Simulation summary

With HSE06 ΔSCF on r²SCAN+rVV10 geometries, we obtain for a C atom (in C6H15O3Si; bonded to 2 H, O and C; one of 3 alike) of reacted Si(OEt)4 (split into C6H15O3Si (on O) and C2H5O (on Si)) on dried amorphous SiO2 substrate with exposed, strained silicon sites and 1.4 × 10¹⁴ free OH groups per cm² (coverage 0.69 per nm²) (remark: not checked against measurements; one small patch, and a learned potential made the glass; the surface is metastable, as it has a lower form; other products may be lower) a core-level C 1s binding-energy shift (relative to C bonded to 2 H, O and C in gaseous Si(OEt)4) of 0.35 eV.